{"formula": "Mn4Co8SiGe3", "sg": "Pm-3m, cubic", "xc": "DFT (PBEsol)", "energy relative to the composition-weighted average of MnCo2Si and MnCo2Ge in their Fm-3m forms [meV/atom]": 0.643}
{"formula": "Pt2In3", "sg": "P-3m1, trigonal", "case": "yttrium incorporated on the indium sublattice (11-fold site), 1 out of 18", "xc": "hybrid DFT (HSE06)", "electronic DOS in a window of about ±0.4 eV centered on the Fermi energy [states/eV per atom]": 0.205}
{"formula": "CaCrMoO6", "sg": "Cm, monoclinic", "xc": "LAK", "theoretical Eg [eV]": 0.00}
{"formula": "BaRhCoSn2", "sg": "P4/nmm, tetragonal", "xc": "hybrid DFT (HSE06)", "mean atomic volume [A^3/atom]": 22.0}
{"formula": "calcium titanate-type MgAl2O4", "case": "zinc incorporated on the aluminum sublattice, 1 out of 20", "xc": "TPSSh", "theoretical widest band gap in the vicinity of the Fermi level [eV]": 5.186, "total magnetic moment per cell [Bohr magnetons]": 1, "largest local magnetic moment (spin contribution) [Bohr magnetons]": 0.441}
{"formula": "BaLa5S8", "sg": "I-4, tetragonal", "case": "neutral lanthanum vacancy defect (site 1 of 2), relative to the pure elements, supercell of 28 atoms", "xc": "PET-OMat-S (machine-learned potential)", "remark": "doubtful: the cell, or its vacuum, may be too small for this result", "defect formation energy [eV]": 3.43}
{"formula": "Cs2AgAuTe2", "sg": "P-6m2", "case": "(11-20) surface, 4.7 Å film", "xc": "DFT (PBEsol)", "specific surface energy [J/m²]": 0.20}
{"formula": "TaCo6Ge6 (10-11)", "sg": "P6/mmm, hexagonal", "case": "3.7 Å slab", "xc": "DFT (r2SCAN)", "WF [eV]": 4.76}
{"formula": "MnCo5Ga6", "sg": "Immm, orthorhombic", "xc": "PBEsol+DMFT", "largest screened d-shell local moment in the paramagnetic phase [Bohr magnetons]": 1.421, "largest instantaneous d-shell magnetic moment [Bohr magnetons]": 2.299}
{"formula": "VFe4Au", "sg": "F-43m", "case": "neutral Fe vacancy, 24-atom cell, from the pure elements", "xc": "DFT (r2SCAN)", "remark": "doubtful", "defect formation energy [eV]": 1.26}
{"formula": "KMnF4 (0 1 0)", "sg": "P2_1/c, monoclinic", "case": "11.5 Å slab", "xc": "BEEF-vdW", "magnetic moment per atom [μB per atom]": 0.67}
{"formula": "NaGeP (11-20)", "sg": "P6_3mc, hexagonal", "case": "10.9 Å slab", "xc": "HISS", "ionisation energy [eV]": 4.14}
{"formula": "Hf2Al (1 0 0)", "sg": "I4/mcm, tetragonal", "case": "6.8 Å slab", "xc": "r²SCAN+rVV10+SOC", "WF [eV]": 3.48}
{"formula": "hexagonal Ta2N", "sg": "P-31m, trigonal", "case": "bromine incorporated on the nitrogen sublattice (site 1 of 2), 1 out of 9", "xc": "optB88-vdW", "remark": "doubtful: it includes the strain energy of another functional's geometry", "substitution energy [eV]": 8.88}
{"formula": "Na2CdSTe", "sg": "P3m1", "case": "(11-20) surface, 11.4 Å film", "xc": "MS-PBEl", "ionisation energy [eV]": 4.73}
{"formula": "YSn", "sg": "P2_1/m, monoclinic", "xc": "MACE-MPA-0 (machine-learned potential)", "compression modulus [GPa]": 64}